compound  space group  functional  result
BaGa2Br6  R3  r²SCAN+rVV10 shifted to the HSE06 gap  zero-frequency electronic refractive index 1.87; optical permittivity ε_opt 3.49; real part of the complex refractive index at 589 nm 1.92; long-wavelength birefringence 0.012; 589 nm birefringence 0.001; Abbe value 23
NbVMn4  F-43m  DFT-r2SCAN  magnetization M 0.00 μ_B/atom
MgAgTlF6  P42nm  DFT-r2SCAN  ΔHf -2.40 eV per atom
Cu3Zr3C  Fd-3m  DFT-r2SCAN  shortest Zr–C bond length 2.27 Å; NN Cu–Cu separation 2.56 Å
Cs2Al2O3F2  C2/m  DFT-r2SCAN  shortest Al–O bond length 1.73 Å; shortest Al–F bond length 1.75 Å; shortest Cs–O bond length 3.07 Å
Ga4Rh2Ca3  C2/m  DFT-r2SCAN  reflectivity at 450 nm 50 %; reflectivity at 550 nm 52 %; reflectivity at 633 nm 53 %; reflectivity at 650 nm 53 %
C7H4CuN4O3  P-1  DFT-HSE06  calculated smallest direct gap 2.51 eV
TlPuBr6  R-3  r²SCAN+rVV10  number of electrons in occupied 6s states per Tl atom 2.0; occupied Tl 6s band centre relative to the VBM -3.38 eV; number of electrons in occupied 6p states per Tl atom 0.6; number of electrons in occupied 6d states per Pu atom 2.5; number of electrons in occupied 5f states per Pu atom 5.0; occupied Pu 5f band centre relative to the VBM -1.29 eV
Pt5RhBa12  C2/m  r²SCAN+rVV10  volume per atom 43.8 Å³ per atom
MoLiCs2F6  Fm-3m  r²SCAN+U  energy above the convex hull 3 meV per atom; D_calc 4.95 g/cc
Yb2KF7  Cmmm  DFT-r2SCAN  cohesive energy of the solid 5.01 eV per atom; D_calc 5.29 g/cc; E_form (SOC) -3.934 eV per atom
Ag2Te2S5  Ima2  r²SCAN+rVV10  44 component of the elastic stiffness tensor in Voigt notation 7.4 GPa; 55 component of the elastic stiffness tensor in Voigt notation 3.4 GPa; 66 component of the elastic stiffness tensor in Voigt notation 17.1 GPa
Np2CrS6  P21/c  DFT-r2SCAN  ΔHf -1.47 eV per atom
Pt12FeY3  P4/mmm  DFT-r2SCAN  ΔHf -0.85 eV per atom
RuRhBaO6  P312  DFT-r2SCAN  principal EFG component Vzz at the Ba site -4.90 ×10²¹ V/m²; asymmetry parameter of the electric field gradient at Ba 0.00; magnitude of e²qQ/h at the Ba site 28.0 MHz; highest nuclear quadrupole resonance frequency of barium 14.0 MHz; principal EFG component Vzz at the Rh site -10.2 ×10²¹ V/m²; asymmetry parameter of the electric field gradient at Rh 0.00
MoW6Nb  P4/mmm  DFT-r2SCAN  interband imaginary permittivity ε″ at 0.5 eV 40; interband imaginary permittivity ε″ at 0.75 eV 24; interband imaginary permittivity ε″ at 1 eV 24; interband imaginary permittivity ε″ at 1.25 eV 28; interband imaginary permittivity ε″ at 1.5 eV 30; interband imaginary permittivity ε″ at 2 eV 26
MoAgTl2Cl6  R-3m  r²SCAN+U+rVV10  volume per atom 26.7 Å³ per atom
C9H20N4  Cmc21  r²SCAN+rVV10  calculated smallest direct gap 5.14 eV
FeMnLaGe2  I-4m2  DFT-r2SCAN  principal EFG component Vzz at the La site -1.85 ×10²¹ V/m²; asymmetry parameter of the electric field gradient at La 0.71; magnitude of e²qQ/h at the La site 9.21 MHz; highest nuclear quadrupole resonance frequency of lanthanum 1.87 MHz; principal EFG component Vzz at the Mn site 1.09 ×10²¹ V/m²; asymmetry parameter of the electric field gradient at Mn 0.56
Cu2NiO4  Fdd2  r²SCAN+U  number of electrons in occupied 3d states per Cu atom 9.1; occupied Cu 3d band centre relative to the VBM -4.20 eV; number of electrons in occupied 3d states per Ni atom 8.1; occupied Ni 3d band centre relative to the VBM -2.96 eV; number of electrons in occupied 2p states per O atom 5.0; occupied O 2p band centre relative to the VBM -3.14 eV
Li4Yb(BO3)2  Pnnm  DFT-r2SCAN  interband imaginary permittivity ε″ at 3 eV 0.99; interband imaginary permittivity ε″ at 5 eV 0.14
Al3InN4  Cm  GW (G₀W₀@r²SCAN)  calculated smallest direct gap 3.94 eV; spectral weight of the quasiparticle peak at the VBM 0.79; CBM quasiparticle weight Z 0.82; calculated electronic band gap Eg with SOC included 3.94 eV; calculated Eg^dir (with SOC) 3.94 eV
Sn3Ca5O  I4/mcm  DFT-r2SCAN  ⟨q_Bader⟩(Ca) 1.39 e; ⟨q_Bader⟩(Sn) -1.81 e; ⟨q_Bader⟩(O) -1.52 e
CuBiSrOSe2  P21/m  DFT-r2SCAN  B/G 2.08; longitudinal sound velocity vL 3.54 km s⁻¹; transverse sound velocity 1.92 km s⁻¹; average sound velocity 2.14 km s⁻¹; Debye temp. 228 K; minimum phonon thermal conductivity 0.52 W/m-K